{"compound": "C10H6Br4Cl2CoN2", "space_group": "P-4b2, no. 117", "method": "r2SCAN+rVV10", "theoretical band gap [eV]": 1.75}
{"compound": "GaBiS3", "space_group": "Ama2, no. 40", "method": "HSE06", "theoretical band gap [eV]": 2.41}
{"compound": "CuH10P4O16", "space_group": "P-1, no. 2", "method": "HSE06", "theoretical band gap [eV]": 4.70}
{"compound": "filled skutterudite Ru4NdSb12", "method": "r2SCAN", "remark": "4f levels left out", "theoretical band gap [eV]": 0.00}
{"compound": "K2AgPuCl8", "space_group": "P2/m", "method": "r2SCAN+rVV10", "theoretical band gap [eV]": 0.40}
{"compound": "ZnRh6Mo", "space_group": "P4/mmm, no. 123", "method": "r2SCAN", "theoretical band gap [eV]": 0.00}
{"compound": "Na2CrAsO7C", "space_group": "P2_1/m, no. 11", "method": "HSE06", "theoretical band gap [eV]": 5.05}
{"compound": "Ga5V2", "space_group": "P4/mbm, no. 127", "observed": "band gap 0 eV (Mn2Hg5 type, a metal, no gap)", "method": "r2SCAN", "theoretical band gap [eV]": 0.00}
{"compound": "ZrUN2", "space_group": "R-3m, no. 166", "method": "HSE06", "theoretical band gap [eV]": 0.00}
{"compound": "Cs2Mg(SO4)2·6H2O", "space_group": "P21/c", "method": "r2SCAN", "theoretical band gap [eV]": 5.78}
{"compound": "MnZnSiO5", "space_group": "P-1, no. 2", "method": "HSE06", "theoretical band gap [eV]": 3.17}
{"compound": "Zn5Mn4", "space_group": "I4/mmm, no. 139", "method": "r2SCAN", "theoretical band gap [eV]": 0.00}